Computed values

At the PBE0-D3(BJ) on r2SCAN+rVV10 geometries level, the reaction Si-N + H2 → Si-H + H-N of one molecule with one Si-N bond in amorphous hydrogenated silicon-rich nitride (SiN:H) with 13 atomic percent hydrogen (simulation cell Si52N56H16) (at one 1.79 Å bond picked for a low product, with the attacked Si bonded to 3 N and 1 Si, and the leaving N to 3 Si at angles of 111° and 128° to the bond) (remark: the same calculation in r2SCAN+rVV10 missed its lab check on reaction energies; the glass is a bond-switching model) shows an energy of reaction from the separated gas molecule and glass, negative when energetically favored of -0.95 eV.

According to optB88-vdW//r2SCAN+rVV10, the reaction O-H* + ZrCp(NMe2)3 → O-Zr(C5H5)(NMe2)2* + HNMe2 (with further changes of bonds; ZrCp(NMe2)3 = (cyclopentadienyl)tris(dimethylamido)zirconium) on amorphous SiO2 surface bearing 4.1 OH groups per nm² (lateral cell area: 1.45 nm²) (remark: not checked against measurements; one patch of a glass that a learned potential made; the gaseous product is hardly bound there; the slab has a lower form) has a reaction energy to the adsorbed products, relative to the separated reactants of -2.19 eV.

At the RPBE//rev-vdW-DF2 level, *CH3CH2OH + *Cl → *CH3CH2O + *HCl on Ru(0001) (remark: not checked against measurements) shows an energy of reaction with all species adsorbed separately of 1.25 eV.

At the r2SCAN+rVV10//rev-vdW-DF2 level, Cl–H bond scission in adsorbed HCl on Rh(111) with a Cl precoverage of 7.0 × 10^14 cm⁻² (simulation cell of 1.01 nm² in the surface plane) (remark: not checked against measurements; the slab's lower magnetic state isn't used) shows an energy of reaction with all species adsorbed separately of -0.44 eV.

At the r2SCAN+rVV10//rev-vdW-DF2 level, the surface reaction C2H2(ads) → 2 CH(ads) on Ru/Si-terminated RuSi(110) (CsCl structure) (remark: not checked against measurements) shows an energy of reaction with all species adsorbed separately of 0.54 eV.

According to RPBE//rev-vdW-DF2, *MoHCl3 + *H → *MoCl3 + *H2 on Mo(110) (remark: this method puts whole depositions too far uphill) has an energy of reaction with all species adsorbed separately of 1.34 eV.

At the r2SCAN+rVV10 level, the reaction O-H* + HfCp(OMe)3 → O-Hf(C5H5)(OMe)2* + MeOH (HfCp(OMe)3 = (cyclopentadienyl)trimethoxohafnium) on amorphous HfO2 with 6.7 OH per nm² (1.19 nm² cell) (remark: not checked against measurements; includes a surface proton's move; one patch of a glass that a learned potential made) shows a reaction energy to the adsorbed products, relative to the separated reactants of -2.01 eV, a ΔE_r for non-interacting reactants going to non-interacting products of -1.42 eV and a reaction energy for desorption of the gaseous product of 0.59 eV.

According to rev-vdW-DF2, COOH_ads → CO2_ads + H_ads on aluminum-terminated Al3Ti(110) (remark: not checked against measurements) has an energy of reaction with all species adsorbed separately of -0.42 eV.

At the r2SCAN on r2SCAN+rVV10 geometries level, the reaction Si-N + HBr → Si-Br + H-N of one molecule with one Si-N bond in vitreous Si2N2O (lowest-lying among such bonds considered) (remark: the same calculation in r2SCAN+rVV10 missed its lab check on reaction energies; a learned potential made the glass) shows an energy of reaction from the separated gas molecule and glass, negative when energetically favored of -0.53 eV.

At the rev-vdW-DF2//r2SCAN+rVV10 level, the reaction [C2H4]H* + RuO4 → [C2H4]ORuO2(OH)* at a full inhibitor layer of iodoethane (bound by EtI → C2H5* + I*; 2.7 per nm²) on Cu(111) (clean surface) (lateral cell area: 1.48 nm²) (remark: not checked against measurements) shows a reaction energy to the adsorbed products, relative to the separated reactants of -2.61 eV.

At the rev-vdW-DF2 level, the decomposition of chemisorbed or physisorbed CH2CH to surface-bound CH2C and H on Al/Sc-terminated Al3Sc(111) (remark: not checked against measurements) shows an energy of reaction with all species adsorbed separately of -0.10 eV.

According to r2SCAN+rVV10, the reaction H* + H* → H2(g) (recombinative desorption) at the two atoms of one dimer (Si-H and Si-H) on otherwise clean Si(001)-2×1, strained by +3.0% in its plane (2.51 nm² cell) (remark: not checked against measurements) has a reaction energy to the separated products of 2.17 eV, a reaction energy to the adsorbed products, before desorption of 2.12 eV and an energy cost of desorbing the gaseous product from the surface of 0.05 eV.